Simulation summary

| Compound | Space group | System | Method | Remark | Direct multiphonon hole capture cross-section at room temperature, charge state +1 [cm²] | Direct multiphonon hole capture cross-section at 150 K, charge state +1 [cm²] | Direct multiphonon hole capture cross-section at 450 K, charge state +1 [cm²] | Direct multiphonon rate coefficient for hole capture at room temperature into the defect with initial charge q = +1 [cm³/s] | Thermal activation energy of σp near 300 K, hole capture by the defect in charge state +1 [eV] |
|---|---|---|---|---|---|---|---|---|---|
| α-tin monoxide | P4/nmm, tetragonal | oxygen vacancy defect (Vac_O), spin-polarized, total moment 0 μB at charge state +2 and 1 μB at charge state +1 | HSE06 + one-dimensional multiphonon theory | one charge is never the lowest (negative U); the carrier changes its orbital on the way; such values missed their lab check badly, and real capture can be far faster | 2.5e-16 | 3.1e-17 | 6e-16 | 1.7e-09 | 0.06 |